Computed values

Boltzmann equation in r²SCAN+rVV10, with W's mass set to 96 gives W2SiS6 (P-3m1) (temperature: 300, mass of: W, mass: 96.0) a wave-like tunneling fraction of the lattice thermal conductivity at room temperature from the Boltzmann transport equation in r2SCAN with the mass of one element altered of 0.00 %, a Γ_4ph/Γ_total of heat-carrying phonons at room temperature (r2SCAN, BTE, mass of one element changed) of 3.0 %, a Λ50 at room temperature (phonon BTE, r2SCAN, mass of one element changed) of 162.4 nm, a lattice thermal conductivity along the a axis at room temperature from the Boltzmann transport equation in r2SCAN with the atomic mass of one element changed of 93.81 W/m-K, a κl,b (300 K, BTE, r2SCAN, mass substitution on one element) of 93.81 W/m-K and a lattice thermal conductivity along the c axis at room temperature (BTE, r2SCAN, one element's mass modified) of 1.40 W/m-K.
Boltzmann equation in r²SCAN, with Te's mass set to 72.6 gives β-TeO3 (temperature: 300, grain: 20, mass of: Te, mass: 72.6) a wave-like tunneling fraction of the lattice thermal conductivity at room temperature from the Boltzmann transport equation in r2SCAN with the mass of one element altered of 0.75 %, a Γ_4ph/Γ_total of heat-carrying phonons at room temperature (r2SCAN, BTE, mass of one element changed) of 2.4 %, a Λ50 at room temperature (phonon BTE, r2SCAN, mass of one element changed) of 95.6 nm, a lattice thermal conductivity along the a axis at room temperature from the Boltzmann transport equation in r2SCAN with the atomic mass of one element changed of 49.17 W/m-K, a κl,b (300 K, BTE, r2SCAN, mass substitution on one element) of 49.17 W/m-K and a lattice thermal conductivity along the c axis at room temperature (BTE, r2SCAN, one element's mass modified) of 76.83 W/m-K.
Boltzmann equation in r²SCAN, with S's mass set to 127.6 predicts that Ba2HgS3 (Pnma) (temperature: 300, mass of: S, mass: 127.6) has a wave-like tunneling fraction of the lattice thermal conductivity at room temperature from the Boltzmann transport equation in r2SCAN with the mass of one element altered of 16.99 %, a Γ_4ph/Γ_total of heat-carrying phonons at room temperature (r2SCAN, BTE, mass of one element changed) of 8.3 %, a Λ50 at room temperature (phonon BTE, r2SCAN, mass of one element changed) of 17.4 nm, a lattice thermal conductivity along the a axis at room temperature from the Boltzmann transport equation in r2SCAN with the atomic mass of one element changed of 0.75 W/m-K, a κl,b (300 K, BTE, r2SCAN, mass substitution on one element) of 1.12 W/m-K and a lattice thermal conductivity along the c axis at room temperature (BTE, r2SCAN, one element's mass modified) of 0.61 W/m-K.
Boltzmann equation in r²SCAN, with Sn's mass set to 219 gives Mg5SnO4(BO3)2 (P2/m) (temperature: 300, mass of: Sn, mass: 219.0) a wave-like tunneling fraction of the lattice thermal conductivity at room temperature from the Boltzmann transport equation in r2SCAN with the mass of one element altered of 4.00 %, a Γ_4ph/Γ_total of heat-carrying phonons at room temperature (r2SCAN, BTE, mass of one element changed) of 8.0 %, a Λ50 at room temperature (phonon BTE, r2SCAN, mass of one element changed) of 30.6 nm, a lattice thermal conductivity along the a axis at room temperature from the Boltzmann transport equation in r2SCAN with the atomic mass of one element changed of 4.47 W/m-K, a κl,b (300 K, BTE, r2SCAN, mass substitution on one element) of 20.66 W/m-K and a lattice thermal conductivity along the c axis at room temperature (BTE, r2SCAN, one element's mass modified) of 11.55 W/m-K.
Boltzmann equation in r²SCAN+rVV10, with Mg's mass set to 112.4 gives MgSb2 (I4_122) (temperature: 300, mass of: Mg, mass: 112.4) a wave-like tunneling fraction of the lattice thermal conductivity at room temperature from the Boltzmann transport equation in r2SCAN with the mass of one element altered of 3.00 %, a Γ_4ph/Γ_total of heat-carrying phonons at room temperature (r2SCAN, BTE, mass of one element changed) of 9.0 %, a Λ50 at room temperature (phonon BTE, r2SCAN, mass of one element changed) of 47.2 nm, a lattice thermal conductivity along the a axis at room temperature from the Boltzmann transport equation in r2SCAN with the atomic mass of one element changed of 1.82 W/m-K, a κl,b (300 K, BTE, r2SCAN, mass substitution on one element) of 1.82 W/m-K and a lattice thermal conductivity along the c axis at room temperature (BTE, r2SCAN, one element's mass modified) of 2.74 W/m-K.
Boltzmann equation in r²SCAN+rVV10, with Br's mass set to 35.5 gives ThOBr2 (R3m) (temperature: 300, mass of: Br, mass: 35.5) a wave-like tunneling fraction of the lattice thermal conductivity at room temperature from the Boltzmann transport equation in r2SCAN with the mass of one element altered of 1.00 %, a Γ_4ph/Γ_total of heat-carrying phonons at room temperature (r2SCAN, BTE, mass of one element changed) of 7.0 %, a Λ50 at room temperature (phonon BTE, r2SCAN, mass of one element changed) of 51.0 nm, a lattice thermal conductivity along the a axis at room temperature from the Boltzmann transport equation in r2SCAN with the atomic mass of one element changed of 10.52 W/m-K, a κl,b (300 K, BTE, r2SCAN, mass substitution on one element) of 10.52 W/m-K and a lattice thermal conductivity along the c axis at room temperature (BTE, r2SCAN, one element's mass modified) of 1.85 W/m-K.
Boltzmann equation in r²SCAN, with Ge's mass set to 28.1 gives BeGeN2 (I-42d) (temperature: 300, mass of: Ge, mass: 28.1) a wave-like tunneling fraction of the lattice thermal conductivity at room temperature from the Boltzmann transport equation in r2SCAN with the mass of one element altered of 0.55 %, a Γ_4ph/Γ_total of heat-carrying phonons at room temperature (r2SCAN, BTE, mass of one element changed) of 2.0 %, a Λ50 at room temperature (phonon BTE, r2SCAN, mass of one element changed) of 175.3 nm, a lattice thermal conductivity along the a axis at room temperature from the Boltzmann transport equation in r2SCAN with the atomic mass of one element changed of 126.02 W/m-K, a κl,b (300 K, BTE, r2SCAN, mass substitution on one element) of 126.02 W/m-K and a lattice thermal conductivity along the c axis at room temperature (BTE, r2SCAN, one element's mass modified) of 145.53 W/m-K.
Boltzmann equation in r²SCAN, with Ir's mass set to 102.9 predicts that ReIrSi3 (Pbcn) (temperature: 300, mass of: Ir, mass: 102.9) has a wave-like tunneling fraction of the lattice thermal conductivity at room temperature from the Boltzmann transport equation in r2SCAN with the mass of one element altered of 7.00 %, a Γ_4ph/Γ_total of heat-carrying phonons at room temperature (r2SCAN, BTE, mass of one element changed) of 7.0 %, a Λ50 at room temperature (phonon BTE, r2SCAN, mass of one element changed) of 59.6 nm, a lattice thermal conductivity along the a axis at room temperature from the Boltzmann transport equation in r2SCAN with the atomic mass of one element changed of 5.49 W/m-K, a κl,b (300 K, BTE, r2SCAN, mass substitution on one element) of 6.02 W/m-K and a lattice thermal conductivity along the c axis at room temperature (BTE, r2SCAN, one element's mass modified) of 7.59 W/m-K.
Boltzmann equation in r²SCAN+rVV10, with As's mass set to 200 gives CuAu-I ordered InGaAs2 (P-4m2) (temperature: 300, mass of: As, mass: 200.0) a wave-like tunneling fraction of the lattice thermal conductivity at room temperature from the Boltzmann transport equation in r2SCAN with the mass of one element altered of 0.15 %, a Γ_4ph/Γ_total of heat-carrying phonons at room temperature (r2SCAN, BTE, mass of one element changed) of 18.5 %, a Λ50 at room temperature (phonon BTE, r2SCAN, mass of one element changed) of 318.0 nm, a lattice thermal conductivity along the a axis at room temperature from the Boltzmann transport equation in r2SCAN with the atomic mass of one element changed of 21.87 W/m-K, a κl,b (300 K, BTE, r2SCAN, mass substitution on one element) of 21.87 W/m-K and a lattice thermal conductivity along the c axis at room temperature (BTE, r2SCAN, one element's mass modified) of 18.82 W/m-K.
Boltzmann equation in r²SCAN, with Se's mass set to 120 gives PtSe (P42/m) (temperature: 300, mass of: Se, mass: 120.0) a wave-like tunneling fraction of the lattice thermal conductivity at room temperature from the Boltzmann transport equation in r2SCAN with the mass of one element altered of 0.86 %, a Γ_4ph/Γ_total of heat-carrying phonons at room temperature (r2SCAN, BTE, mass of one element changed) of 7.8 %, a Λ50 at room temperature (phonon BTE, r2SCAN, mass of one element changed) of 209.4 nm, a lattice thermal conductivity along the a axis at room temperature from the Boltzmann transport equation in r2SCAN with the atomic mass of one element changed of 15.17 W/m-K, a κl,b (300 K, BTE, r2SCAN, mass substitution on one element) of 15.17 W/m-K and a lattice thermal conductivity along the c axis at room temperature (BTE, r2SCAN, one element's mass modified) of 12.25 W/m-K.
Boltzmann equation in r²SCAN, with Be's mass set to 65.4 predicts that ZnBeS2 (I-42d) (temperature: 300, mass of: Be, mass: 65.4) has a wave-like tunneling fraction of the lattice thermal conductivity at room temperature from the Boltzmann transport equation in r2SCAN with the mass of one element altered of 1.00 %, a Γ_4ph/Γ_total of heat-carrying phonons at room temperature (r2SCAN, BTE, mass of one element changed) of 10.0 %, a Λ50 at room temperature (phonon BTE, r2SCAN, mass of one element changed) of 266.3 nm, a lattice thermal conductivity along the a axis at room temperature from the Boltzmann transport equation in r2SCAN with the atomic mass of one element changed of 29.81 W/m-K, a κl,b (300 K, BTE, r2SCAN, mass substitution on one element) of 29.81 W/m-K and a lattice thermal conductivity along the c axis at room temperature (BTE, r2SCAN, one element's mass modified) of 28.70 W/m-K.
Boltzmann equation in r²SCAN, with O's mass set to 64 gives AgAu3O6 (P1) (temperature: 300, mass of: O, mass: 64.0) a wave-like tunneling fraction of the lattice thermal conductivity at room temperature from the Boltzmann transport equation in r2SCAN with the mass of one element altered of 0.58 %, a Γ_4ph/Γ_total of heat-carrying phonons at room temperature (r2SCAN, BTE, mass of one element changed) of 4.0 %, a Λ50 at room temperature (phonon BTE, r2SCAN, mass of one element changed) of 101.0 nm, a lattice thermal conductivity along the a axis at room temperature from the Boltzmann transport equation in r2SCAN with the atomic mass of one element changed of 15.65 W/m-K, a κl,b (300 K, BTE, r2SCAN, mass substitution on one element) of 16.21 W/m-K and a lattice thermal conductivity along the c axis at room temperature (BTE, r2SCAN, one element's mass modified) of 7.55 W/m-K.
Boltzmann equation in r²SCAN, with Ca's mass set to 24.3 gives CaMg2N2 (P-3m1) (temperature: 300, mass of: Ca, mass: 24.3) a wave-like tunneling fraction of the lattice thermal conductivity at room temperature from the Boltzmann transport equation in r2SCAN with the mass of one element altered of 2.42 %, a Γ_4ph/Γ_total of heat-carrying phonons at room temperature (r2SCAN, BTE, mass of one element changed) of 6.9 %, a Λ50 at room temperature (phonon BTE, r2SCAN, mass of one element changed) of 17.1 nm, a lattice thermal conductivity along the a axis at room temperature from the Boltzmann transport equation in r2SCAN with the atomic mass of one element changed of 18.13 W/m-K, a κl,b (300 K, BTE, r2SCAN, mass substitution on one element) of 18.13 W/m-K and a lattice thermal conductivity along the c axis at room temperature (BTE, r2SCAN, one element's mass modified) of 16.50 W/m-K.
Boltzmann equation in r²SCAN+rVV10, with C's mass set to 32 predicts that Al2CS (P-3m1) (temperature: 300, mass of: C, mass: 32.0) has a wave-like tunneling fraction of the lattice thermal conductivity at room temperature from the Boltzmann transport equation in r2SCAN with the mass of one element altered of 0.18 %, a Γ_4ph/Γ_total of heat-carrying phonons at room temperature (r2SCAN, BTE, mass of one element changed) of 2.9 %, a Λ50 at room temperature (phonon BTE, r2SCAN, mass of one element changed) of 222.9 nm, a lattice thermal conductivity along the a axis at room temperature from the Boltzmann transport equation in r2SCAN with the atomic mass of one element changed of 87.15 W/m-K, a κl,b (300 K, BTE, r2SCAN, mass substitution on one element) of 87.15 W/m-K and a lattice thermal conductivity along the c axis at room temperature (BTE, r2SCAN, one element's mass modified) of 3.40 W/m-K.
Boltzmann equation in r²SCAN, with Si's mass set to 72.6 predicts that chalcopyrite BeSiAs2 (temperature: 300, mass of: Si, mass: 72.6) has a wave-like tunneling fraction of the lattice thermal conductivity at room temperature from the Boltzmann transport equation in r2SCAN with the mass of one element altered of 0.29 %, a Γ_4ph/Γ_total of heat-carrying phonons at room temperature (r2SCAN, BTE, mass of one element changed) of 5.7 %, a Λ50 at room temperature (phonon BTE, r2SCAN, mass of one element changed) of 494.3 nm, a lattice thermal conductivity along the a axis at room temperature from the Boltzmann transport equation in r2SCAN with the atomic mass of one element changed of 59.10 W/m-K, a κl,b (300 K, BTE, r2SCAN, mass substitution on one element) of 59.10 W/m-K and a lattice thermal conductivity along the c axis at room temperature (BTE, r2SCAN, one element's mass modified) of 57.51 W/m-K.
Boltzmann equation in r²SCAN+rVV10, with Li's mass set to 1 predicts that Li2BeGe (F-43m) (temperature: 300, mass of: Li, mass: 1.0) has a wave-like tunneling fraction of the lattice thermal conductivity at room temperature from the Boltzmann transport equation in r2SCAN with the mass of one element altered of 1.52 %, a Γ_4ph/Γ_total of heat-carrying phonons at room temperature (r2SCAN, BTE, mass of one element changed) of 9.8 %, a Λ50 at room temperature (phonon BTE, r2SCAN, mass of one element changed) of 54.7 nm, a lattice thermal conductivity along the a axis at room temperature from the Boltzmann transport equation in r2SCAN with the atomic mass of one element changed of 13.54 W/m-K, a κl,b (300 K, BTE, r2SCAN, mass substitution on one element) of 13.54 W/m-K and a lattice thermal conductivity along the c axis at room temperature (BTE, r2SCAN, one element's mass modified) of 13.54 W/m-K.